{"compound": "Cd2HgSe3", "space_group": "I-4m2", "method": "hybrid DFT (HSE06)", "calculated VBM–CBM gap [eV]": 0.94}
{"compound": "ordered Al₀.₇₅In₀.₂₅P", "space_group": "#215", "method": "rev-vdW-DF2", "calculated VBM–CBM gap [eV]": 1.76}
{"compound": "VFeSe₂Te₂", "system": "sheet, keeping the FeVS₂Te₂ lattice", "method": "DFT (PBEsol)", "remark": "doubtful", "calculated VBM–CBM gap [eV]": 0.00}
{"compound": "Ni2SeO", "space_group": "P4/mmm", "system": "on the lattice of Ni2SO", "method": "DFT (PBEsol)", "calculated VBM–CBM gap [eV]": 0.00}
{"compound": "MnBiSbTe4", "system": "sheet, +2.4% biaxial strain in its plane", "method": "hybrid DFT (HSE06)", "calculated VBM–CBM gap [eV]": 0.94}
{"compound": "MoN₂", "space_group": "#194", "method": "PW91", "calculated VBM–CBM gap [eV]": 1.07}
{"compound": "ZrHfCN", "space_group": "#160", "method": "PBEsol+SOC", "calculated VBM–CBM gap [eV]": 0.00}
{"compound": "NiAl", "space_group": "#166", "method": "DFT (PBEsol)", "calculated VBM–CBM gap [eV]": 0.00, "measured": "NiAl (CsCl structure, Pm-3m): band gap = 0 eV (metallic, no gap)"}